First-principles data

Within DFT-PBEsol, L21 InAg2Sc is found to have a DOS near E_F (about ±0.4 eV) of 0.388 states/eV per atom.
Within r2SCAN+SOC, Hg substituting for Ga in Cu2Ga2SeTe3 in C2 (1 in 8) (remark: doubtful: it includes the strain energy of another functional's geometry) is found to have a ΔE_sub of 0.80 eV.
An ultrathin sheet of Ge2O3 in R-3, no. 148 (layer number N = 1) was studied in GW (G0W0 from PBEsol), where its calculated energy gap equals 6.39 eV.
Within PET-MAD-S 1.6 (machine-learned potential), the (100) face of Cu5Ge in Cmmm, no. 65 (5.5 Å thick) is found to have a surface energy γ of 1.47 J/m^2.
Within DFT-HSE06, Ti-site Zr in PdPtTi in Pnma, no. 62 (1 out of 8) is found to have a ΔE_sub of -0.29 eV.
Within DFT-PBEsol, the (11-20) face of GaCrTaC in P-3m1, no. 164 (6.0 Å thick) is found to have a DOS near E_F (about ±0.2 eV) of 0.699 states/eV per atom, a spin polarization near E_F of 19.97 % and a maximum spin magnetic moment on a single atom of 1.765 μB.
The (001) face of Zn5Au6Mg in Immm, no. 71 (13.1 Å thick) was studied in HISS, where its calculated energy gap equals 0.00 eV.
Ni8InSn2 in Immm was studied in DFT-HSE06, where its DOS near E_F (about ±0.4 eV) equals 0.531 states/eV per atom.